Simulation summary

Within rVV10, a sheet of nickel disulfide (#14) (N = 4 layers) is found to have a cleavage energy of 0.5 J/m².
Within vdW-DF2, W2BC2 (#44) (remark: doubtful: it includes the strain energy of another functional's geometry) is found to have an energy relative to the composition-weighted average of W2B3 and W2C3 in their Imm2 forms of 165.2 meV atom⁻¹.
Within r²SCAN+D3(BJ)-ATM, a (001)-oriented surface of Sr5O4 (#87) (10.4-Å-thick slab) is found to have a calculated E_gap of 0.4 eV.
A (110)-oriented surface of PdAu3In (#63) (8.0-Å-thick slab) was studied in r2SCAN, where its mean distance to the closest neighbouring atom equals 2.766 angstrom, its film thickness measured between the outermost atomic centers equals 7.165 angstrom and its minimum interatomic distance equals 2.693 angstrom.